Calculated properties

polar orthorhombic HfO2 whose cation sites are 12.5% Y and 6.25% Ge, with 3.12% of the O sites vacant to compensate, stress-free, one Hf26Y4Ge2O62 SQS, monodomain, 1 = long axis, 3 = polarization direction with fluorite as the nonpolar reference | DFT-HSE06 (remark: not checked against measurements; functionals disagree widely) | piezoelectric constant e33: -0.90 C/m²
monoclinic HfO2, Nb-F pair (Nb_Hf–F_O), charge -1, spin 1/2, on the O site with 3 Hf at a mean 2.08 Å, about C1 symmetry, nucleus: O with 3 Hf at 2.12 to 2.20 Å and 1 Nb at 2.28 Å, 2.28 Å from the atom with the most spin | DFT-HSE06 (remark: this charge is never the stable one) | isotropic ¹⁷O hyperfine coupling a: 2.33 MHz | axial ¹⁷O hyperfine coupling b (A∥ = a + 2b): -3.46 MHz | quadrupole coupling eQVzz/h of ¹⁷O: -1.02 MHz | field-gradient asymmetry η: 0.07 | net spin on the atom (in its Voronoi cell): 0.044 electrons | net p spin on the atom (in its PAW sphere): 0.009 electrons
SiH4 on acac-precovered Ru(10-15) (1.8 acac/nm²), 1.69 nm² cell, acac: acetylacetonate | optB88-vdW//rev-vdW-DF2 (remark: the same calculation in rev-vdW-DF2 missed its lab check on clean surfaces; an adsorbed state may be short-lived; it may split as it lands) | adsorption energy (negative if bound): -2.79 eV
zinc blende AlSb, Li substitutional on Al | r2SCAN+rVV10 | distance from the Li atom to its nearest neighbour, Sb (charge -1): 2.59 Å | displacement of the Li atom from the lattice site (charge -1): 0.10 Å
reaction Al(CH3CH(CH2)CH3)2(acac)* → Al(CH3CH(CH2)CH3)(acac)* + CH3CH(CH2)CH3* on Al/Cu-terminated η2-CuAl(001) (axes b < c < a), acac: acetylacetonate | RPBE//rev-vdW-DF2 (remark: this method puts whole depositions too far uphill) | reaction energy (each species adsorbed separately): -0.71 eV
Al(C2H5)2Br on aluminum-terminated D0₂₃-structured ZrAl3(110) | rev-vdW-DF2 (remark: this method missed its lab check; some starts fell apart, so it may be short-lived) | adsorption energy (negative if bound): -1.70 eV | formation energy (against Al(s), HBr(g), CH4(g) and H2(g)): 0.03 eV
(0001)-oriented wurtzite-phase ZnO, surface-hydroxylated to 5.6 bridging OH groups/nm², surface Zn atom (bonded to H and 3 O; 1.2 Å below the adsorbate-free surface's top heavy atom) beside reacted trisilylamine (split into H8NSi3 (on O and Zn) and H (on Zn)), adsorbate coverage of 0.92 per nm² | HSE06 ΔSCF on r2SCAN+rVV10 geometries (remark: its lab check passed, but had no case like this; the slab has an unscreened polarization field; the slab's own field lowers the top's lines by roughly 0.2 eV against the substrate's; other products may be lower) | core-level Zn 2p3/2 binding-energy shift (relative to the substrate's own line): -0.04 eV
reaction Ni(tmeda)Cl2* → Ni(tmeda)Cl* + Cl* on Ni/Si-terminated NiSi(010) (axes b < a < c), tmeda: tetramethylethylenediamine | RPBE//rev-vdW-DF2 (remark: may be bound too weakly, as this method favours another spin; the barrier may be too low, as DFT didn't follow the whole path; it probably has a faster way to split; may include a sideways shift of the top layer, which this method favours) | activation barrier from the adsorbed reactant: 0.28 eV | energy of the transition state relative to the gas-phase reactant: -0.82 eV
gaseous GaCl2(dmp), name: dichloro(3-dimethylaminopropyl)gallium | binary-encounter-Bethe (BEB) theory on Hartree-Fock orbitals with an ωB97M-V threshold (remark: this method missed its lab check) | peak total electron-impact ionization cross section: 23.2 Å²
reaction Rh(EtCp)(cod)* + O* → Rh(cyclo[CCH2CH2CHCHCH2CH2CH])(EtCp)* + OH* on Rh(100), cod: 1,5-cyclooctadiene | harmonic transition-state theory on RPBE//rev-vdW-DF2 (remark: an adsorbate's ring lies on the surface, and has nearly left its metal) | log10 of the backward rate constant in s⁻¹ (300 °C, per site at unit coverages): -6.1
amorphous In-Zn oxide (In:Zn = 1:3), Zn atom (bonded to 4 O; 2.74 Å from the defect) at interstitial H (charge +1; as a hydroxyl; nearest metals Zn at 2.2 Å, Zn at 2.3 Å, Zn at 2.5 Å, Zn at 2.7 Å and Zn at 2.7 Å) | DFT-r2SCAN (remark: such values missed their lab check; a learned potential made the glass) | quadrupole coupling C_Q of ⁶⁷Zn: 22.3 MHz | field-gradient asymmetry η: 0.47
theta-Al2O3, La interstitial migration, path: the lowest for long-range travel along one line, charge +3 | DFT-HSE06 (remark: not checked against measurements) | migration barrier: 1.56 eV
hydrogen interstitial (H_i) in amorphous In-La oxide with In:La = 5:1 | HISS (remark: a learned potential made the glass; leaves out levels buried in the valence band) | standard deviation over sites of the filled Kohn-Sham level of H (charge -1): 0.32 eV
gas-phase dissociation HfCp(NH2)2 → HfCp(NH2) + NH2 | CCSD(T)//ωB97X-D3(BJ) (remark: not checked against measurements) | bond dissociation energy at 0 K: 4.38 eV
argutite (GeO2), Hg substitutional on Ge, total magnetic moment 2 μB for q = 0 and 1 μB for q = -1 | HSE06 + one-dimensional multiphonon theory (remark: other routes probably dominate; such values missed their lab check badly, and real capture can be far faster) | direct multiphonon capture cross-section at 300 K (hole capture at charge -1): 3e-23 cm² | direct multiphonon capture cross-section at 150 K (hole capture at charge -1): 4.5e-23 cm² | direct multiphonon capture cross-section at 450 K (hole capture at charge -1): 3.3e-23 cm² | direct multiphonon capture coefficient at 300 K (hole capture at charge -1): 3.1e-16 cm³/s | activation energy of the capture cross-section near 300 K (hole capture at charge -1): 0.00 eV
aqueous oxidation of the Si-H bond of Si(OH)-H on an edge of a ten-atom cage cut from silicon and capped with H, as on a (100) face (a cluster model of silicon) by H2O2 with F⁻, nonconcerted oxidation, 3 additional explicit H₂O, 1 M preformed etchant complex | PBE0-D3(BJ)/SMD//B3LYP-D4 (remark: this method missed its lab check; the change with temperature is unreliable) | log10 of the Eyring rate per bond in s⁻¹ (80 °C, 1 mol/L of preassociated etchant): -0.1
SiH2CH3 adsorbate on Si-terminated TaSi2(10-12) bearing 7.9 Br atoms nm⁻², periodic surface cell of 1.53 square nanometres | rev-vdW-DF2 (remark: this method missed its lab check on clean surfaces; the surface itself rearranges; the layer rearranges into a higher form than its reference, and a lower one may exist; the layer has a lower arrangement that the search missed; may include a further rebuilding of the surface) | formation energy (against CH4(g), SiH4(g) and H2(g)): 0.52 eV | change in adsorption energy from the clean surface (positive if weaker): 1.35 eV
pristine GaN(10-10), ordered monolayer of the thiol C12H23F3S (R-SH → RS* + H*, R = 12,12,12-trifluorododecyl, H* on a surface anion) | rev-vdW-DF2 (remark: not checked against measurements; a small difference, which magnifies errors) | reaction energy per added molecule (on going from 2.43 to 3.04 per nm², negative if favourable): -4.0 eV | reaction energy per added molecule (on going from 3.04 to 4.06 per nm², negative if favourable): -3.6 eV
clean TiN(100) surface, C atom (bonded to 3 H and C) of intact adsorbed Si(nPr)(OMe)3, adsorbate coverage of 0.56 per nm² | RPBE ΔSCF on r2SCAN+rVV10 geometries (remark: not checked against measurements; the hole is probably overscreened in this small cell) | core-level C 1s binding-energy shift (relative to C bonded to 3 H and C in gaseous Si(nPr)(OMe)3, after adding the adsorbate-free surface's work function): -1.62 eV
amorphous Hf0.5Zr0.5O2/amorphous SiO2 heterostructure, O atom (bonded to 3 Hf at 1.99 to 2.27 Å; 3.3 Å from the defect's centre; 4.3 Å into the amorphous Hf0.5Zr0.5O2 from the interface) at interstitial H (charge -2; spin moment 1 μB; 4.5 Å into the amorphous Hf0.5Zr0.5O2 from the interface) in a stack | r2SCAN ΔSCF on HSE06 geometries (remark: atoms' shifts narrowly missed their lab check; one small model of the interface; the mean of any spin-split line; includes a wider rearrangement of the stack) | core-level O 1s binding-energy shift (relative to the mean line inside the amorphous Hf0.5Zr0.5O2 without the defect): -0.70 eV
AlN(10-10) with all Al on-top sites singly occupied by NH2 and all N on-top sites by H, band of the scissor of NH2 bonded to Al (mixed with the scissor of NH2 bonded to Hf; 4 modes per cell) at the reacting site before the step N-H* + N-Hf(NH2)3* → (N)2Hf(NH2)2* + NH3 (earlier: HfCl4 binds at N-H and loses Cl as HCl, then NH3 replaces the grafted group's Cl with NH2, releasing HCl (three times)), slab model with a cell area of 0.9 nm² | DFT-PBEsol (remark: another conformer than in r2SCAN+rVV10) | harmonic wavenumber (intensity-weighted mean): 1495 cm-1
C_2O≡Si• near the interface of SiO2 on 3C-SiC(001), 0.8 Å into the 3C-SiC from interface 1 | DFT-HSE06 (remark: one site in one model) | net spin moment (charge state 0): 1 μB | length of the Si atom's shortest bond, to O (charge state 0): 1.621 Å | intrinsic atomic orbital (IAO) charge of the Si atom (charge state 0): 1.02 e | largest Hirshfeld spin of one atom, on Si (charge state 0): 0.51 μB
the aqueous cleavage of the Al-N bond of Al(OH)2(H2O)-NHAl(OH)2(H2O) (a cluster model of AlN) by H2PO4⁻, 3 further explicit waters, etchant at 1 mol/L, a path on which the metal first binds the new group | ωB97M-V/C-PCM//B3LYP-D4 (remark: this method missed its lab check; includes the metal's uptake of water; the metal may hold too few waters; forms with a further bridge, which can be much lower, were left out) | Gibbs energy of the first transition state relative to the separated reactants (Al-O forms, 25 °C): -12.2 kJ/mol
an O vacancy near the interface of amorphous La2O3 on amorphous HfO2, 4.1 Å into the amorphous HfO2 from interface 2, at a site bonded to 3 Hf | DFT-r2SCAN (remark: one site in one model; the glass itself may hold the carrier; the same calculation in HSE06 missed its lab check) | transition level above valence band of amorphous La2O3 (0/-2): 3.48 eV